Within HISS, an As dangling bond (backed by two Ga and one As) with O in place of the As near the interface of Al2O3 on As-terminated GaAs(001) (in GaAs, 1.2 Å from the lower As-terminated GaAs(001)/Al2O3 interface (no. 2)) (remark: one site in one model; the defect moves or rebonds away from this site; a nearby site is lower; a lower state of another sort isn't counted; includes a wider rearrangement of the stack; the same calculation in HSE06 missed its lab check) is found to have a thermodynamic charge transition level ε(+1/0) referenced to the GaAs valence band maximum of 0.19 eV. Within HSE06, a near-interface arsenic vacancy in the HfO2/Ga-terminated GaAs(001) stack (depth 4.7 Å into GaAs from interface 1 (top cation-terminated GaAs(001)/HfO2 interface), bonded to 4 Ga) (remark: one site in one model; a metastable level; this method missed its lab check) is found to have a thermodynamic charge transition level ε(+1/0) referenced to the GaAs valence band maximum of 0.70 eV, a conduction band minimum of GaAs minus the (+1/0) charge transition level of 0.55 eV, an E_t − E_v (+1/0), a-HfO2 of 2.86 eV and a conduction band minimum of amorphous HfO2 minus the (+1/0) charge transition level of 2.69 eV. Within TASK, an As vacancy near the interface of pseudomorphic Al0.25Ga0.75As on GaAs(001) (5.0 Å into the Al0.25Ga0.75As from interface 1, at a site bonded to 1 Al + 3 Ga) (remark: one site in one model; a metastable level in HSE06; the defect moves or rebonds away from this site; includes a wider rearrangement of the stack; not converged with the cell's size; the same calculation in HSE06 missed its lab check) is found to have a thermodynamic charge transition level ε(-2/-3) referenced to the GaAs valence band maximum of 0.75 eV. P vacancy near the pseudomorphic In0.5Ga0.5P/GaAs(001) interface (0.7 Å from interface 1 on the In0.5Ga0.5P side, at a site with 3 Ga and 1 In nearest neighbours) was studied in r2SCAN (remark: one site in one model; one charge is only metastable; the same calculation in HSE06 missed its lab check), where its thermodynamic charge transition level ε(+3/+2) referenced to the GaAs valence band maximum equals -0.37 eV, its thermodynamic charge transition level ε(+3/+1) referenced to the GaAs valence band maximum equals -0.52 eV and its thermodynamic charge transition level ε(+2/+1) referenced to the GaAs valence band maximum equals -0.67 eV.